## CdS (cadmium monosulfide) (P4/nmm)
HSE results
calculated band gap Eg: 2.0 eV
expt.: CdS (P63mc): band gap = 2.41 eV